Computed values

Compound & Space group & Case & experimental value & Functional & Remark & Result \\
\hline
rock-salt EuS & - & - & - & PBEsol & doubtful & mean density of states in a window of roughly ±0.2 eV centred on E$_{F}$ 0.710 states/eV per atom; spin polarisation of the electronic states near the Fermi level 82.33 % \\
Hf$_{3}$ZrN$_{4}$ & Cmmm, #65 & P = 6 GPa & - & LAK & - & mean density of states in a window of roughly ±0.2 eV centred on E$_{F}$ 0.303 states/eV per atom \\
Cu$_{3}$Ag$_{3}$Sn$_{2}$ & Pmm2, #25 & - & - & LDA & - & mean density of states in a window of roughly ±0.2 eV centred on E$_{F}$ 0.266 states/eV per atom \\
bcc Mo & - & - & shear modulus 122.9 GPa (300 K, Hill average from single-crystal stiffnesses), Young's modulus 330 GPa (bcc, 293 K), C11 450 GPa (bcc), C12 176 GPa (bcc) & r²SCAN & - & mean density of states in a window of roughly ±0.2 eV centred on E$_{F}$ 0.561 states/eV per atom; average v$_{F}$ 8.299 10⁵ m/s; arithmetic mean of the Voigt and Reuss shear moduli 123.7 GPa; isotropic Young's modulus in the Voigt–Reuss–Hill (VRH) scheme 322.1 GPa; elastic stiffness coefficient c$_{11}$ 489.4 GPa; elastic stiffness coefficient c$_{12}$ 163.0 GPa \\
PdAl$_{2}$ & Fm$\bar{3}$m, #225 & - & - & PBE & - & mean density of states in a window of roughly ±0.2 eV centred on E$_{F}$ 0.391 states/eV per atom; average v$_{F}$ 10.50 10⁵ m/s \\
HfTiN & Cmmm, #65 & - & - & TPSS & - & mean density of states in a window of roughly ±0.2 eV centred on E$_{F}$ 0.455 states/eV per atom \\
Li$_{2}$BiNbS$_{6}$ & R3, #146 & keeping the Li$_{2}$TaNbS$_{6}$ lattice & - & PBEsol & - & mean density of states in a window of roughly ±0.2 eV centred on E$_{F}$ 0.612 states/eV per atom \\
TaNbNi$_{2}$Al$_{4}$ & Cm, #8 & P = 2.5 GPa & - & LDA & - & mean density of states in a window of roughly ±0.2 eV centred on E$_{F}$ 0.745 states/eV per atom \\
GeSiCSn & P3m1, #156 & - & - & r²SCAN & - & mean density of states in a window of roughly ±0.2 eV centred on E$_{F}$ 0.197 states/eV per atom \\
VSnSe4 & - & sheet, +1% uniaxial strain in its plane, at right angles to a shortest lattice vector & - & PBE & - & mean density of states in a window of roughly ±0.2 eV centred on E$_{F}$ 0.469 states/eV per atom \\
LaLi$_{2}$Al$_{3}$ & P6/mmm, #191 & - & - & PBE & - & mean density of states in a window of roughly ±0.2 eV centred on E$_{F}$ 0.391 states/eV per atom \\
W$_{6}$Mo & Fmmm, #69 & biaxial ε$_{∥}$ = -2%, (010) plane & - & r²SCAN & - & mean density of states in a window of roughly ±0.2 eV centred on E$_{F}$ 0.434 states/eV per atom; strain-induced change in total energy 23.63 meV atom⁻¹; mean in-plane stress (negative in compression) -12.37 GPa \\
MnFe$_{3}$B$_{4}$ & Pm, #6 & - & - & WC & - & mean density of states in a window of roughly ±0.2 eV centred on E$_{F}$ 0.614 states/eV per atom; spin polarisation of the electronic states near the Fermi level -61.45 %; highest spin moment of any atom 1.632 Bohr magnetons \\
HfZrN$_{2}$ & Pmmn, #59 & - & - & PBE & - & mean density of states in a window of roughly ±0.2 eV centred on E$_{F}$ 0.241 states/eV per atom \\
WTaP2Cl2 & P-6m2 & - & - & LDA & doubtful: the k-mesh, or the interpolation on it, may be too coarse & mean density of states in a window of roughly ±0.2 eV centred on E$_{F}$ 0.534 states/eV per atom \\
Hg2Ge & I41/amd & - & - & PBE & - & mean density of states in a window of roughly ±0.2 eV centred on E$_{F}$ 0.450 states/eV per atom \\
Sr & Im$\bar{3}$m, #229 & biaxial ε$_{∥}$ = +1.6%, (001) plane & - & PBEsol+SOC & - & mean density of states in a window of roughly ±0.2 eV centred on E$_{F}$ 1.163 states/eV per atom \\
TiTaAl6 & Cmmm & +3% biaxial strain in the (010) plane, other dimensions held & - & LAK & - & mean density of states in a window of roughly ±0.2 eV centred on E$_{F}$ 0.304 states/eV per atom \\
Ni3Cu3Sb2 & P-4m2 & - & - & PBE & - & mean density of states in a window of roughly ±0.2 eV centred on E$_{F}$ 0.514 states/eV per atom \\
alpha-SnO & - & - & - & PBEsol+D3(BJ) & - & mean density of states in a window of roughly ±0.2 eV centred on E$_{F}$ 0.041 states/eV per atom \\
CoNiSi$_{4}$ & P4/mmm, #123 & - & - & LAK & - & mean density of states in a window of roughly ±0.2 eV centred on E$_{F}$ 0.172 states/eV per atom \\
CdCo3O4 & Pm & - & - & PBEsol & not the ground state & mean density of states in a window of roughly ±0.2 eV centred on E$_{F}$ 0.751 states/eV per atom; spin polarisation of the electronic states near the Fermi level -69.29 %; highest spin moment of any atom 2.508 Bohr magnetons \\
MgPt & P213 & -1.5% biaxial strain in the (001) plane, other dimensions held & - & SCAN & - & mean density of states in a window of roughly ±0.2 eV centred on E$_{F}$ 0.377 states/eV per atom \\
NiPd & P$\bar{3}$m1, #164 & uniaxial [11$\bar{2}$0] strain of -1% & - & PBE & - & mean density of states in a window of roughly ±0.2 eV centred on E$_{F}$ 1.672 states/eV per atom; spin polarisation of the electronic states near the Fermi level -57.75 %; highest spin moment of any atom 0.760 Bohr magnetons; strain-induced change in total energy 0.787 meV atom⁻¹; tension-positive uniaxial stress -1.976 GPa \\
BaAl2SnO6 & P4/mmm & - & - & MS2 & - & mean density of states in a window of roughly ±0.2 eV centred on E$_{F}$ 0.149 states/eV per atom \\
TaMoS3Se & P3m1 & +2% biaxial strain in the (0001) plane, other dimensions held & - & rev-vdW-DF2 & - & mean density of states in a window of roughly ±0.2 eV centred on E$_{F}$ 0.424 states/eV per atom \\
Sn2C3 & R3m & - & - & r²SCAN & - & mean density of states in a window of roughly ±0.2 eV centred on E$_{F}$ 0.191 states/eV per atom \\
B4N3As & P3m1 & - & - & SCAN & - & mean density of states in a window of roughly ±0.2 eV centred on E$_{F}$ 0.157 states/eV per atom \\
NbMoO5 & Amm2 & - & - & RPBE & - & mean density of states in a window of roughly ±0.2 eV centred on E$_{F}$ 0.244 states/eV per atom; spin polarisation of the electronic states near the Fermi level 21.59 %; highest spin moment of any atom 0.551 Bohr magnetons \\
1T-MnTe$_{2}$ & P$\bar{3}$m1, #164 & - & MnTe2 (cubic, Pa-3): ordered moment 5 μB (for Mn, 4.2 K) & rev-vdW-DF2 & - & mean density of states in a window of roughly ±0.2 eV centred on E$_{F}$ 0.709 states/eV per atom; average v$_{F}$ 3.826 10⁵ m/s; spin polarisation of the electronic states near the Fermi level -9.84 %; highest spin moment of any atom 2.990 Bohr magnetons; energy relative to the Pa$\bar{3}$ phase -90.13 meV atom⁻¹ \\
Si5C4Ge & Imm2 & -1.5% biaxial strain in the (001) plane & - & LDA & - & mean density of states in a window of roughly ±0.2 eV centred on E$_{F}$ 0.089 states/eV per atom \\
zinc-blende MnSe & F$\bar{4}$3m, #216 & - & - & AM05 & not the ground state & mean density of states in a window of roughly ±0.2 eV centred on E$_{F}$ 0.252 states/eV per atom; average v$_{F}$ 1.771 10⁵ m/s; spin polarisation of the electronic states near the Fermi level -31.53 %; highest spin moment of any atom 4.552 Bohr magnetons \\